Simulation summary

bare (0001) face of ruthenium, tetrakis(dimethylamido)hafnium adsorbed on a full inhibitor layer of 1-hexyne (bound by BuCCH → C6H9* + ½ H2; 6.3 per nm²), less one molecule per cell,, 1.57 nm² supercell, gas pressure 10 Pa / transition-state theory on rev-vdW-DF2//r²SCAN+rVV10 (remark: not checked against measurements; with estimated vibrations) / log10 of the equilibrium fractional coverage by the intact molecule, ignoring reactions (250 °C) -11.2